Formula & Space group & Theory & Relative coherence contribution to the lattice thermal conductivity at 300 K (BTE, r2SCAN) [%] & r2SCAN Boltzmann-transport lattice thermal conductivity anisotropy (highest/lowest direction) at 300 K & Lattice contribution to the thermal conductivity along the least conducting axis at 300 K, calculated by solving the BTE with the r²SCAN functional [W/mK] & Average relative linewidth ⟨Γ/ω⟩ at 300 K from the r2SCAN phonon Boltzmann equation [%] & Mean phonon thermal conductivity κ_ph at 300 K calculated using r2SCAN with van der Waals corrections [W/mK] \\
\hline
Al2Si4O10(O2) & P-1 & Boltzmann equation in r2SCAN+rVV10 & 2.30 & 12.58 & 2.45 & 1.00 & 19.7 \\